DFT results

crystal, space group, case, functional, result
Ca3YZr2N6, C2/m, -, DFT-r2SCAN, "near-Fermi-level density of states (DOS, window half-width ≈ 0.4 eV) 0.572 states/eV per atom"
h-TiAl2, -, "point defect Pb_Al (site 3 of 3), 1 in every 24 substituted", DFT-PBEsol, "near-Fermi-level density of states (DOS, window half-width ≈ 0.4 eV) 0.482 states/eV per atom"
orthorhombic CaMg2Rh intermetallic, Pnma, "neutral point defect V_Rh, 32-atom supercell", DFT-HSE06, "near-Fermi-level density of states (DOS, window half-width ≈ 0.4 eV) 0.422 states/eV per atom"
monoclinic lithium nickel copper oxide Li2NiCuO4, P2/m, "point defect Pt_Ni, 1 in every 4 substituted", DFT-PBEsol, "near-Fermi-level density of states (DOS, window half-width ≈ 0.4 eV) 0.208 states/eV per atom"
tetragonal zirconium titanium silicide ZrTiSi, P4/nmm, -, DFT-PBEsol, "near-Fermi-level density of states (DOS, window half-width ≈ 0.4 eV) 0.829 states/eV per atom"
tetragonal Nb2MnPd intermetallic, P4/mmm, "point defect Co_Pd, 1 in every 8 substituted", BEEF-vdW, "near-Fermi-level density of states (DOS, window half-width ≈ 0.4 eV) 0.892 states/eV per atom"
hexagonal LaNi2In intermetallic, P6_3/mmc, "point defect Sr_La, 1 in every 8 substituted", DFT-PBEsol, "near-Fermi-level density of states (DOS, window half-width ≈ 0.4 eV) 0.695 states/eV per atom"
trigonal Ni2In3 intermetallic, P-3m1, "point defect Y_In (6-fold site), Y doping level: 5.56%", rev-vdW-DF2, "near-Fermi-level density of states (DOS, window half-width ≈ 0.4 eV) 0.359 states/eV per atom"
L12 CrPt3, Pm-3m, "point defect Ga_Pt, 1 in every 24 substituted", DFT-r2SCAN, "near-Fermi-level density of states (DOS, window half-width ≈ 0.4 eV) 0.966 states/eV per atom; degree of spin polarisation around EF 55.63 %; net magnetic moment of the simulation cell (spin only) 24.13 Bohr magnetons; maximum atom-resolved spin moment 3.244 Bohr magnetons"
SrRh2As2, P21/c, "(110) surface, 7.8 Å film", DFT-PBEsol, "near-Fermi-level density of states (DOS, window half-width ≈ 0.4 eV) 0.403 states/eV per atom"
GeTiTe3, -, "point defect I_Te in a sheet, 1 in every 24 substituted", DFT-PBEsol, "near-Fermi-level density of states (DOS, window half-width ≈ 0.4 eV) 0.616 states/eV per atom"
Ba5Au2Ga, I4/mcm, -, DFT-PBEsol, "near-Fermi-level density of states (DOS, window half-width ≈ 0.4 eV) 1.040 states/eV per atom"
orthorhombic strontium palladium antimonide Sr3Pd4Sb4, Immm, -, TM, "near-Fermi-level density of states (DOS, window half-width ≈ 0.4 eV) 0.476 states/eV per atom"
monoclinic Co5Ga3Sn2 intermetallic, P2_1/m, -, DFT-HSE06, "near-Fermi-level density of states (DOS, window half-width ≈ 0.4 eV) 0.497 states/eV per atom"
TaRuCu, I4mm, "Mn substituting for Ru, 1 in 9", DFT-r2SCAN, "near-Fermi-level density of states (DOS, window half-width ≈ 0.4 eV) 0.333 states/eV per atom"
cubic ZrCu4Zn intermetallic, F-43m, "neutral point defect V_Cu, 24-atom supercell", HSE03, "near-Fermi-level density of states (DOS, window half-width ≈ 0.4 eV) 0.320 states/eV per atom"